DFT results

r2SCAN + spin-orbit coupling gives hole carriers in RbBS2 in R-3c, #167 a thermoelectric power at 900 K and a carrier density of 1e+18 cm⁻³ of 716 μV K⁻¹, a thermoelectric power at 900 K and a carrier density of 1e+19 cm⁻³ of 517 μV K⁻¹, a thermoelectric power at 900 K and a carrier density of 1e+20 cm⁻³ of 320 μV K⁻¹ and a thermoelectric power at 900 K and a carrier density of 1e+21 cm⁻³ of 131 μV K⁻¹.

HSE06 + spin-orbit coupling gives conduction electrons in sodium trithiophosphate (Na3POS3) in Cmc21, #36 a thermoelectric power at 900 K and a carrier density of 1e+18 cm⁻³ of -604 μV K⁻¹, a thermoelectric power at 900 K and a carrier density of 1e+19 cm⁻³ of -408 μV K⁻¹, a thermoelectric power at 900 K and a carrier density of 1e+20 cm⁻³ of -225 μV K⁻¹ and a thermoelectric power at 900 K and a carrier density of 1e+21 cm⁻³ of -103 μV K⁻¹.

r2SCAN + spin-orbit coupling gives hole carriers in NaCl-type erbium bismuthide (remark: The undoped crystal's own electrons and holes change the coefficient by 10 μV/K or more up to 10²¹ per cm³ at 300 K, up to 10²¹ at 600 K and up to 10²¹ at 900 K, and the second set's often at heavier doping and lower temperature too. Those values, of which some even have their sign reversed, hang on the overlap, and on giving electrons and holes the same relaxation time. r2SCAN can close a real gap. In the DFT code and without spin-orbit coupling, HSE06 gives these bands no gap) a thermoelectric power at 900 K and a carrier density of 1e+18 cm⁻³ of -18 μV K⁻¹, a thermoelectric power at 900 K and a carrier density of 1e+19 cm⁻³ of -17 μV K⁻¹, a thermoelectric power at 900 K and a carrier density of 1e+20 cm⁻³ of -16 μV K⁻¹ and a thermoelectric power at 900 K and a carrier density of 1e+21 cm⁻³ of 0 μV K⁻¹.

r2SCAN + spin-orbit coupling predicts that conduction electrons in V2MoO8 in Cmm2, #35 (remark: The undoped crystal's own electrons and holes change the coefficient by 10 μV/K or more up to 10¹⁸ per cm³ at 900 K, and the second set's often at heavier doping and lower temperature too. Those values hang on the gap, and on giving electrons and holes the same relaxation time. r2SCAN usually makes a gap too narrow. HSE06 gives these bands a gap of 2.12 eV) has a thermoelectric power at 900 K and a carrier density of 1e+18 cm⁻³ of -590 μV K⁻¹, a thermoelectric power at 900 K and a carrier density of 1e+19 cm⁻³ of -528 μV K⁻¹, a thermoelectric power at 900 K and a carrier density of 1e+20 cm⁻³ of -333 μV K⁻¹ and a thermoelectric power at 900 K and a carrier density of 1e+21 cm⁻³ of -146 μV K⁻¹.

HSE06 + spin-orbit coupling gives hole carriers in CaGeN2 in I-42d, #122 a thermoelectric power at 900 K and a carrier density of 1e+18 cm⁻³ of 674 μV K⁻¹, a thermoelectric power at 900 K and a carrier density of 1e+19 cm⁻³ of 476 μV K⁻¹, a thermoelectric power at 900 K and a carrier density of 1e+20 cm⁻³ of 286 μV K⁻¹ and a thermoelectric power at 900 K and a carrier density of 1e+21 cm⁻³ of 145 μV K⁻¹.

r2SCAN + spin-orbit coupling gives hole carriers in ScRhSi2 in Pnma, #62 (remark: The undoped crystal's own electrons and holes change the coefficient by 10 μV/K or more up to 10²¹ per cm³ at 300 K, up to 10²¹ at 600 K and up to 10²¹ at 900 K, and the second set's often at heavier doping and lower temperature too. Those values hang on the overlap, and on giving electrons and holes the same relaxation time. HSE06 gives these bands no gap) a thermoelectric power at 900 K and a carrier density of 1e+18 cm⁻³ of 9 μV K⁻¹, a thermoelectric power at 900 K and a carrier density of 1e+19 cm⁻³ of 9 μV K⁻¹, a thermoelectric power at 900 K and a carrier density of 1e+20 cm⁻³ of 9 μV K⁻¹ and a thermoelectric power at 900 K and a carrier density of 1e+21 cm⁻³ of 10 μV K⁻¹.

HSE06 + spin-orbit coupling gives electrons in RbSbS2 in P-1 a thermoelectric power at 900 K and a carrier density of 1e+18 cm⁻³ of -739 μV K⁻¹, a thermoelectric power at 900 K and a carrier density of 1e+19 cm⁻³ of -540 μV K⁻¹, a thermoelectric power at 900 K and a carrier density of 1e+20 cm⁻³ of -342 μV K⁻¹ and a thermoelectric power at 900 K and a carrier density of 1e+21 cm⁻³ of -144 μV K⁻¹.

r2SCAN + spin-orbit coupling gives hole carriers in BaMo2O5(SeO3)2 in Cmc21, #36 (remark: The holes are so heavy that they may hop rather than move in bands, which the calculation assumes) a thermoelectric power at 900 K and a carrier density of 1e+18 cm⁻³ of 812 μV K⁻¹, a thermoelectric power at 900 K and a carrier density of 1e+19 cm⁻³ of 614 μV K⁻¹, a thermoelectric power at 900 K and a carrier density of 1e+20 cm⁻³ of 416 μV K⁻¹ and a thermoelectric power at 900 K and a carrier density of 1e+21 cm⁻³ of 218 μV K⁻¹.

HSE06 + spin-orbit coupling predicts that conduction electrons in CaCdSn in P-62m, #189 has a thermoelectric power at 900 K and a carrier density of 1e+18 cm⁻³ of -87 μV K⁻¹, a thermoelectric power at 900 K and a carrier density of 1e+19 cm⁻³ of -89 μV K⁻¹, a thermoelectric power at 900 K and a carrier density of 1e+20 cm⁻³ of -100 μV K⁻¹ and a thermoelectric power at 900 K and a carrier density of 1e+21 cm⁻³ of -79 μV K⁻¹.

r2SCAN + spin-orbit coupling predicts that hole carriers in zabuyelite (lithium carbonate) (remark: The holes are so heavy that they may hop rather than move in bands, which the calculation assumes) has a thermoelectric power at 900 K and a carrier density of 1e+18 cm⁻³ of 880 μV K⁻¹, a thermoelectric power at 900 K and a carrier density of 1e+19 cm⁻³ of 681 μV K⁻¹, a thermoelectric power at 900 K and a carrier density of 1e+20 cm⁻³ of 483 μV K⁻¹ and a thermoelectric power at 900 K and a carrier density of 1e+21 cm⁻³ of 283 μV K⁻¹.

r2SCAN + spin-orbit coupling predicts that hole carriers in Sr2CaS3 in P-3m1, #164 has a thermoelectric power at 900 K and a carrier density of 1e+18 cm⁻³ of 716 μV K⁻¹, a thermoelectric power at 900 K and a carrier density of 1e+19 cm⁻³ of 518 μV K⁻¹, a thermoelectric power at 900 K and a carrier density of 1e+20 cm⁻³ of 323 μV K⁻¹ and a thermoelectric power at 900 K and a carrier density of 1e+21 cm⁻³ of 150 μV K⁻¹.

r2SCAN + spin-orbit coupling gives hole carriers in KInTe2 in I4/mcm, #140 (remark: The undoped crystal's own electrons and holes change the coefficient by 10 μV/K or more up to 10¹⁸ per cm³ at 900 K, and the second set's often at heavier doping and lower temperature too. Those values hang on the gap, and on giving electrons and holes the same relaxation time. r2SCAN usually makes a gap too narrow. HSE06 gives these bands a gap of 1.58 eV) a thermoelectric power at 900 K and a carrier density of 1e+18 cm⁻³ of 698 μV K⁻¹, a thermoelectric power at 900 K and a carrier density of 1e+19 cm⁻³ of 514 μV K⁻¹, a thermoelectric power at 900 K and a carrier density of 1e+20 cm⁻³ of 318 μV K⁻¹ and a thermoelectric power at 900 K and a carrier density of 1e+21 cm⁻³ of 131 μV K⁻¹.